Computed values

tetragonal zinc phosphide | TASK | calculated widest gap in the density of states around E_F: 1.149 eV | calculated gap between the highest occupied and lowest unoccupied levels: 1.149 eV [measured: band gap 1.5 eV]
triclinic SnPb₆S₃Se₄ (P1, no. 1), neutral antisite sulfur on the lead sublattice (site 1 of 6), 28-atom supercell | r2SCAN meta-GGA | calculated widest gap in the density of states around E_F: 0.528 eV | calculated gap between the highest occupied and lowest unoccupied levels: 0.528 eV
orthorhombic AlGa₅P₅Sb (Pmm2, no. 25), neutral antisite gallium on the phosphorus sublattice (site 2 of 5), 24-atom supercell | HSE06 hybrid DFT (remark: doubtful) | calculated widest gap in the density of states around E_F: 1.090 eV | net spin magnetisation per cell: 0.000 μB
cubic VAu₃Se₄ (P-43m, no. 215), neutral vanadium vacancy, 32-atom supercell | r2SCAN meta-GGA | calculated widest gap in the density of states around E_F: 0.629 eV | calculated gap between the highest occupied and lowest unoccupied levels: 0.000 eV
Sr2TeH2 (I4/mmm), I substituting for Te, 1 in 9 | v2-sregTM | calculated widest gap in the density of states around E_F: 1.737 eV | calculated gap between the highest occupied and lowest unoccupied levels: 0.000 eV
Ba3CaTe4 (P2/c), neutral Ar interstitial, 32-atom cell | HSE06 hybrid DFT | calculated widest gap in the density of states around E_F: 2.232 eV | calculated gap between the highest occupied and lowest unoccupied levels: 2.232 eV
hexagonal YH₂Cl (P6/mmm, no. 191) | HSEsol | calculated widest gap in the density of states around E_F: 0.989 eV | calculated gap between the highest occupied and lowest unoccupied levels: 0.989 eV
Ga₃InSe₄, aluminum atom occupying a gallium lattice site (site 3 of 3) in a sheet, site fraction 1/12 | HISS | calculated widest gap in the density of states around E_F: 2.978 eV | calculated gap between the highest occupied and lowest unoccupied levels: 2.978 eV
monoclinic Zn₃HgBe₂Te₆ (Cm, no. 8), neutral tellurium vacancy (site 1 of 6), 36-atom supercell | HISS | calculated widest gap in the density of states around E_F: 2.271 eV | calculated gap between the highest occupied and lowest unoccupied levels: 2.271 eV
tetragonal CuKH₂ (I-42d, no. 122), neutral hydrogen vacancy, 32-atom supercell | r2SCAN meta-GGA | calculated widest gap in the density of states around E_F: 0.900 eV | calculated gap between the highest occupied and lowest unoccupied levels: 0.363 eV
rhombohedral BaTiO3 (R3m), Na substituting for Ti, 1 in 7 | r2SCAN meta-GGA | calculated widest gap in the density of states around E_F: 2.771 eV | calculated gap between the highest occupied and lowest unoccupied levels: 0.000 eV [measured: undoped BaTiO3 (tetragonal, P4mm): band gap 3.3 eV]
orthorhombic Cu₂SrGeSe₄ (Ama2, no. 40) | SG4 | calculated widest gap in the density of states around E_F: 0.720 eV | calculated gap between the highest occupied and lowest unoccupied levels: 0.720 eV
CdZn3S3Se (P3m1), neutral Se vacancy, 32-atom cell | PBE0@PBE | calculated widest gap in the density of states around E_F: 3.070 eV | calculated gap between the highest occupied and lowest unoccupied levels: 3.070 eV
rhombohedral Ca₄N₂ClI (R-3m, no. 166), arsenic atom occupying a nitrogen lattice site, site fraction 1/8 | M06-SX | calculated widest gap in the density of states around E_F: 2.859 eV | calculated gap between the highest occupied and lowest unoccupied levels: 2.859 eV
cinnabar (mercury sulfide) | HSE06 hybrid DFT | calculated widest gap in the density of states around E_F: 2.223 eV | calculated gap between the highest occupied and lowest unoccupied levels: 2.223 eV [measured: band gap 2.1 eV (cinnabar (alpha), direct)]
orthorhombic B₅N₃PAs (Imm2, no. 44), neutral arsenic vacancy, 50-atom supercell | GFN1-xTB (tight binding) | calculated widest gap in the density of states around E_F: 2.202 eV | calculated gap between the highest occupied and lowest unoccupied levels: 0.000 eV
rocksaline MoMgN₂ | HSE06 hybrid DFT | calculated widest gap in the density of states around E_F: 1.252 eV | calculated gap between the highest occupied and lowest unoccupied levels: 1.252 eV
BiSbSeTe₂, phosphorus atom occupying an antimony lattice site in a sheet, site fraction 1/7 | HSE12s | calculated widest gap in the density of states around E_F: 1.099 eV | calculated gap between the highest occupied and lowest unoccupied levels: 1.099 eV
SnZnSeTe (Cm) | HSE06 hybrid DFT | calculated widest gap in the density of states around E_F: 0.764 eV | calculated gap between the highest occupied and lowest unoccupied levels: 0.764 eV
rhombohedral Cd₂YSbO₆ (R3, no. 146), neutral cadmium vacancy (site 2 of 2), 40-atom supercell | r2SCAN meta-GGA | calculated widest gap in the density of states around E_F: 2.649 eV | calculated gap between the highest occupied and lowest unoccupied levels: 0.000 eV
cubic perovskite strontium metasilicate | HSE06 hybrid DFT | calculated widest gap in the density of states around E_F: 4.693 eV | calculated gap between the highest occupied and lowest unoccupied levels: 4.693 eV
monoclinic Al₄GaInSb₆ (Pm, no. 6) | PBEsol+D3(BJ) | calculated widest gap in the density of states around E_F: 0.567 eV | calculated gap between the highest occupied and lowest unoccupied levels: 0.567 eV
chalcopyrite AgInS2 (I-42d), Ti substituting for Ag, 1 in 8 | r2SCAN+rVV10 (remark: doubtful: the moment doesn't fit the electron count, so bands are partly filled on this k-mesh) | calculated widest gap in the density of states around E_F: 0.759 eV | calculated gap between the highest occupied and lowest unoccupied levels: 0.000 eV [measured: undoped AgInS2 (chalcopyrite, I-42d): band gap 1.87 eV (300 K)]
rhombohedral AlGa₇P₂As₆ (R3m, no. 160), indium atom occupying a gallium lattice site (site 4 of 7), site fraction 1/21 | vdW-DF3-opt1 | calculated widest gap in the density of states around E_F: 0.581 eV | calculated gap between the highest occupied and lowest unoccupied levels: 0.581 eV